Computed values

(101) face of α-cristobalite (SiO$_2$) bearing 4.9 single silanols (≡Si–OH) per square nanometre, reaction O-Al(OH)(OiPr)* + H2O → O-Al(OH)2* + iPrOH (co-reactant's ligand exchange; following O-H* + AlMe2(OiPr) → O-AlMe(OiPr)* + CH4 and then O-AlMe(OiPr)* + H2O → O-Al(OH)(OiPr)* + CH4; the grafted Al is bonded to one O and one OH of the surface), 1.63 nm² surface cell
functional: transition-state theory on rev-vdW-DF2//r2SCAN+rVV10
remark: r2SCAN+rVV10 missed its lab check on barriers; the products lie above the transition state
log_10 k(100 °C) for barrier crossing by the adsorbed reactant (k in s⁻¹): 10.0
log_10 k(200 °C) for barrier crossing by the adsorbed reactant (k in s⁻¹): 10.6
log_10 k(300 °C) for barrier crossing by the adsorbed reactant (k in s⁻¹): 10.9
log_10 k(400 °C) for barrier crossing by the adsorbed reactant (k in s⁻¹): 11.2